| compound | symmetry | system | functional | remark | result |
|---|---|---|---|---|---|
| YAlO3 | R-3c | constrained to the PrAlO3 lattice | DFT-PBEsol | - | calculated band gap 5.01 eV |
| Nb4CuIn | I422 | - | DFT-PBEsol | - | bulk modulus 171 GPa |
| BeCu2Br4 | I-42m | - | SCAN+rVV10 | - | mean electron effective mass 0.28 m_e |
| Ca4SrO5 | I4/m | - | rigid-ion Morse (force field) | - | elastic constant C44 40.98 GPa; Poisson's ratio (Hill average) 0.268; longitudinal speed of sound in a polycrystal 6.998 km/s; transverse speed of sound in a polycrystal 3.940 km/s; elastic Debye temperature 538.2 K |
| Fr2AgGaF6 | Fm-3m | +0.75% biaxial strain in the (111) plane | DFT-PBEsol | without LO-TO splitting | highest zone-center phonon frequency 480 cm-1 |
| BaCaS2 | R-3m | +0.8% biaxial strain in the (0001) plane | hybrid DFT (HSE06) | - | strain normal to the (0001) plane -0.611 % |
| AgIn2PS2 | I-4m2 | - | hybrid DFT (HSE06) | - | calculated band gap 1.21 eV |
| YCuO2 | C2/m | - | DFT-PBEsol | - | highest zone-centre vibration of the computed cell 675.4 cm⁻¹ |